DFT results

With r2SCAN+rVV10, we obtain for Ga4AlAs5 (Cmc21) a ΔHf of -0.46 eV atom⁻¹.
With r²SCAN, we obtain for Zr3Nb2Ge3 (P63/mcm) a ΔHf of -0.80 eV atom⁻¹.
With r²SCAN, we obtain for cotunnite-type SrH2 a ΔHf of -0.66 eV atom⁻¹. As measured, it has a formation enthalpy of -177 kJ/mol, or -0.611 eV/atom (α, PbCl2 type, 298 K).
Calculations on monoclinic SnSi2O6 (#15) with r2SCAN+rVV10 yield a ΔHf of -2.64 eV atom⁻¹.